formula & space group & theory & result \\
\hline
La$_2$Ru$_2$Zn$_{15}$ & R-3m & DFT-r2SCAN & electron occupation of the 3d subshell per zinc atom 10; occupied Zn 3d band centre relative to E$_F$ -7.54 eV \\
Cr$_4$AlSiC$_2$ & P-6m2 & DFT-r2SCAN & electron occupation of the 2p subshell per carbon atom 3.2; occupied C 2p band centre relative to E$_F$ -5.01 eV \\
Hf$_3$TiSn$_2$C$_2$ & P3m1 & DFT-r2SCAN & electron occupation of the 5d subshell per hafnium atom 3.0; electron occupation of the 3d subshell per titanium atom 2.8; occupied Ti 3d band centre relative to E$_F$ -2.50 eV; electron occupation of the 5s subshell per tin atom 1.4; occupied Sn 5s band centre relative to E$_F$ -7.86 eV; electron occupation of the 5p subshell per tin atom 2.8 \\
Al$_{2}$Mn$_{2}$YC & P4/mmm, #123 & DFT-r2SCAN & electron occupation of the 2p subshell per carbon atom 3.3; occupied C 2p band centre relative to E$_F$ -4.01 eV \\
CsRbCd$_2$F$_6$ & P4/mmm & DFT-r2SCAN & electron occupation of the 5p subshell per cesium atom 6.0; DOS-weighted average of E − E$_{VBM}$ over occupied Cs 5p states -5.38 eV; electron occupation of the 4p subshell per rubidium atom 6.0; DOS-weighted average of E − E$_{VBM}$ over occupied Rb 4p states -7.97 eV; electron occupation of the 4d subshell per cadmium atom 9.9; DOS-weighted average of E − E$_{VBM}$ over occupied Cd 4d states -5.23 eV \\
NaAg$_2$InF$_6$ & P2$_1$/c & DFT-r2SCAN & electron occupation of the 4d subshell per silver atom 10; DOS-weighted average of E − E$_{VBM}$ over occupied Ag 4d states -0.58 eV; electron occupation of the 5s subshell per indium atom 0.4; DOS-weighted average of E − E$_{VBM}$ over occupied In 5s states -6.02 eV; electron occupation of the 5p subshell per indium atom 0.6; DOS-weighted average of E − E$_{VBM}$ over occupied In 5p states -4.52 eV \\
Rb2FeTe2 & Ibam & r²SCAN+rVV10 & electron occupation of the 4p subshell per rubidium atom 6.0; DOS-weighted average of E − E$_{VBM}$ over occupied Rb 4p states -11.65 eV; electron occupation of the 3d subshell per iron atom 6.5; DOS-weighted average of E − E$_{VBM}$ over occupied Fe 3d states -2.89 eV; electron occupation of the 5s subshell per tellurium atom 1.8; DOS-weighted average of E − E$_{VBM}$ over occupied Te 5s states -10.49 eV \\
C$_{13}$H$_8$N$_2$O$_5$ & P-1 & r²SCAN+rVV10 & electron occupation of the 2p subshell per carbon atom 2.8; DOS-weighted average of E − E$_{VBM}$ over occupied C 2p states -4.44 eV; electron occupation of the 1s subshell per hydrogen atom 0.7; DOS-weighted average of E − E$_{VBM}$ over occupied H 1s states -5.34 eV; electron occupation of the 2p subshell per oxygen atom 4.4; DOS-weighted average of E − E$_{VBM}$ over occupied O 2p states -3.07 eV \\
Y$_3$ONSe$_2$ & C2/m & DFT-r2SCAN & electron occupation of the 4d subshell per yttrium atom 1.6; DOS-weighted average of E − E$_{VBM}$ over occupied Y 4d states -2.43 eV; electron occupation of the 2p subshell per oxygen atom 4.9; DOS-weighted average of E − E$_{VBM}$ over occupied O 2p states -3.05 eV; electron occupation of the 2p subshell per nitrogen atom 4.1; DOS-weighted average of E − E$_{VBM}$ over occupied N 2p states -1.12 eV \\
C5H11Cl2O3V & P-1 & r²SCAN+rVV10 & electron occupation of the 2p subshell per oxygen atom 4.5; DOS-weighted average of E − E$_{VBM}$ over occupied O 2p states -3.09 eV; electron occupation of the 3p subshell per chlorine atom 5.4; DOS-weighted average of E − E$_{VBM}$ over occupied Cl 3p states -1.82 eV \\
LaCuAl2Si & I4mm & DFT-r2SCAN & electron occupation of the 5d subshell per lanthanum atom 2.4; occupied La 5d band centre relative to E$_F$ -2.81 eV; electron occupation of the 4f subshell per lanthanum atom 0.2; occupied La 4f band centre relative to E$_F$ -2.06 eV; electron occupation of the 3d subshell per copper atom 9.7; occupied Cu 3d band centre relative to E$_F$ -4.05 eV \\
Ca$_5$As$_2$ & P-1 & r²SCAN+rVV10 & electron occupation of the 4s subshell per arsenic atom 1.8; occupied As 4s band centre relative to E$_F$ -10.83 eV; electron occupation of the 4p subshell per arsenic atom 5.0; occupied As 4p band centre relative to E$_F$ -2.81 eV \\